R-stacked bilayer of trigonal prismatic MoS₂ with the top-layer anions directly above the bottom-layer metal atoms, stacking read from the bottom up, capitals denote anions, doped in a symmetric double-gate geometry, carrier temperature 300 K, ions clamped, steps taken as upper minus lower vacuum after extrapolating each to halfway between the outermost atomic planes by r2SCAN+rVV10 (remark: this method missed its lab check) -> potential step ΔV at 3×10¹³ cm⁻² hole doping -37.6 mV, potential step ΔV at 1×10¹³ cm⁻² hole doping -47.9 mV, potential step ΔV at 0.3×10¹³ cm⁻² hole doping -52.3 mV, electrostatic potential difference across the undoped stack -54.4 mV, electrostatic potential jump at a sheet electron density of 0.3×10¹³ cm⁻² -38.9 mV, electrostatic potential jump at a sheet electron density of 1×10¹³ cm⁻² -25.6 mV